Simulation summary

## La3GaO6 (lanthanum gallium oxide) (Cmc2_1, no. 36), T/K = 600
r²SCAN results
cutoff frequency for 50% of the phonon heat transport in 100 nm grains: 52 cm^-1
cutoff frequency for 90% of the phonon heat transport in 100 nm grains: 181 cm^-1

## BaLa2MnS5 (barium lanthanum manganese sulfide) (I4/mcm, no. 140), T/K = 300
r²SCAN results
cutoff frequency for 50% of the phonon heat transport in 100 nm grains: 48 cm^-1
cutoff frequency for 90% of the phonon heat transport in 100 nm grains: 161 cm^-1

## KSbO3 (Fd-3m), at 600 K
r²SCAN results
cutoff frequency for 50% of the phonon heat transport in 100 nm grains: 109 cm^-1
cutoff frequency for 90% of the phonon heat transport in 100 nm grains: 565 cm^-1

## pyrite-type ZnSe2 (Pa-3), at 300 K
r²SCAN results
cutoff frequency for 50% of the phonon heat transport in 100 nm grains: 51 cm^-1
cutoff frequency for 90% of the phonon heat transport in 100 nm grains: 128 cm^-1

## Mn2Ba2Sb2O (P6_3/mmc, no. 194), T/K = 300
r2SCAN+rVV10 results
cutoff frequency for 50% of the phonon heat transport in 100 nm grains: 60 cm^-1
cutoff frequency for 90% of the phonon heat transport in 100 nm grains: 98 cm^-1

## CuFeCr4Se8 (copper iron chromium selenide) (F-43m, no. 216), T/K = 300
r²SCAN results
cutoff frequency for 50% of the phonon heat transport in 100 nm grains: 59 cm^-1
cutoff frequency for 90% of the phonon heat transport in 100 nm grains: 120 cm^-1

## FeSb2Se4 (C2/m, no. 12), T/K = 300
r2SCAN+rVV10 results
cutoff frequency for 50% of the phonon heat transport in 100 nm grains: 39 cm^-1
cutoff frequency for 90% of the phonon heat transport in 100 nm grains: 112 cm^-1

## ScYCF2 (P3m1, no. 156), T/K = 300
r²SCAN results
cutoff frequency for 50% of the phonon heat transport in 100 nm grains: 105 cm^-1
cutoff frequency for 90% of the phonon heat transport in 100 nm grains: 342 cm^-1

## Tb2TiO5 (terbium titanium oxide) (Pnma, no. 62), T/K = 300
r²SCAN results
cutoff frequency for 50% of the phonon heat transport in 100 nm grains: 76 cm^-1
cutoff frequency for 90% of the phonon heat transport in 100 nm grains: 264 cm^-1

## BiScTe3 (bismuth scandium telluride) (R3m, no. 160), T/K = 300
r2SCAN+rVV10 results
cutoff frequency for 50% of the phonon heat transport in 100 nm grains: 41 cm^-1
cutoff frequency for 90% of the phonon heat transport in 100 nm grains: 77 cm^-1

## MnP2O7 (P21), at 300 K
r2SCAN+U results
cutoff frequency for 50% of the phonon heat transport in 100 nm grains: 100 cm^-1
cutoff frequency for 90% of the phonon heat transport in 100 nm grains: 307 cm^-1

## CdCu2SiSe3S (Cm, no. 8), T/K = 300
r²SCAN results
cutoff frequency for 50% of the phonon heat transport in 100 nm grains: 37 cm^-1
cutoff frequency for 90% of the phonon heat transport in 100 nm grains: 76 cm^-1

## Li2ThP2 (lithium thorium phosphide) (P-3m1, no. 164), T/K = 300
r²SCAN results
cutoff frequency for 50% of the phonon heat transport in 100 nm grains: 76 cm^-1
cutoff frequency for 90% of the phonon heat transport in 100 nm grains: 219 cm^-1

## Sn2SeS (P2_1/m, no. 11), T/K = 300
r2SCAN+rVV10 results
cutoff frequency for 50% of the phonon heat transport in 100 nm grains: 49 cm^-1
cutoff frequency for 90% of the phonon heat transport in 100 nm grains: 155 cm^-1

## Nb2Co2AlSb (niobium cobalt aluminum antimonide) (I-42d, no. 122), T/K = 300
r²SCAN results
cutoff frequency for 50% of the phonon heat transport in 100 nm grains: 106 cm^-1
cutoff frequency for 90% of the phonon heat transport in 100 nm grains: 193 cm^-1

## antifluorite Li2Se (Fm-3m), at 300 K
r²SCAN results
cutoff frequency for 50% of the phonon heat transport in 100 nm grains: 93 cm^-1
cutoff frequency for 90% of the phonon heat transport in 100 nm grains: 295 cm^-1